DFT results

water attack on Si(OH)3-H with Si–H bond rupture in aqueous media, neat H₂O, associative path, 3 added explicit H₂O; DLPNO-CCSD(T)/CBS//B3LYP-D4 plus ωB97M-V/SMD solvation (remark: this method missed its lab check); Gibbs energy barrier at 25 °C (largest rise from the reactants or any minimum reached first) 114.4 kJ/mol; log10 of the Eyring rate per bond in s⁻¹ (25 °C, in pure water) -7.2
Si–N bond cleavage by H3PO4 together with H3O⁺ in the silicon nitride cluster model Si(NH2)3-NHSiH3 in aqueous solution, associative reaction path, 1 M etchant as a preformed complex, 3 added explicit waters; ωB97M-V/C-PCM//B3LYP-D4 (remark: this method missed its lab check; probably overstates the barrier, as another protonated group would leave first; ωB97M-V's Si-N barriers are far below those from measured etch rates); Gibbs energy barrier at 25 °C (largest rise from the reactants or any minimum reached first) 32.8 kJ/mol; log10 of the Eyring rate per bond in s⁻¹ (25 °C, 1 mol/L of preassociated etchant) 7.1